Simulation summary

[r2SCAN] underdense amorphous InGaZnO4 of density 4.75 g/cm³, Ga atom (bonded to 4 O; 2.64 Å from the defect) at interstitial H (charge +1; as a hydroxyl; nearest metals Zn at 2.4 Å, Ga at 2.5 Å, Ga at 2.6 Å, In at 2.8 Å and In at 3.0 Å) (remark: such values missed their lab check; a learned potential made the glass; includes a lasting rearrangement of the glass): ⁷¹Ga quadrupolar coupling constant C_Q = -16.7 MHz, quadrupole asymmetry parameter η = 0.77